crystal & functional & interfacial work of separation [J m⁻²] & shortest film–substrate distance [Å] & contact potential [eV] \\
\hline
WN(10-10) (P-6m2) covered by Ir4Si5(001) (P2_1/m) & r2SCAN+rVV10 & 2.11 & 1.77 & -0.592 \\